Within ωB97M-V/SMD//B3LYP-D4, the aqueous cleavage of the Y-O bond of YCl2(H2O)-OY(OH)2(H2O) (a cluster model of Y2O3) by HF with H3O⁺ (3 further explicit waters, etchant at 1 mol/L, its parts already together, a path on which the metal first binds the new group) (remark: this method missed its lab check; the metal has fewer neighbors than in many solids, so may react far more easily than its film; the metal may hold too few waters; ωB97M-V's barriers on metals are below measured ones; forms with a further bridge, which can be much lower, were left out) is found to have a Gibbs energy barrier at 25 °C (largest rise from the reactants or any minimum reached first) of 35.1 kJ/mol and a log10 of the Eyring rate per bond in s⁻¹ (25 °C, 1 mol/L of preassociated etchant) of 6.7.
Within PBE0-D3(BJ)/SMD//B3LYP-D4, the aqueous oxidation of the Si-Si bond of SiH3-SiH3 (a cluster model of silicon) by H2O2 (2 further explicit waters, etchant at 1 mol/L, multistep oxidation) (remark: this method missed its lab check) is found to have a Gibbs energy barrier at 25 °C (largest rise from the reactants or any minimum reached first) of 120.4 kJ/mol and a log10 of the Eyring rate per bond in s⁻¹ (25 °C, 1 mol/L of etchant) of -8.3.